Calculations on a neutral gallium monovacancy (site 2 of 2) in β-Ga₂Se₃ (30-atom cell, Se-rich) with r2SCAN yield a defect formation energy of 1.49 eV.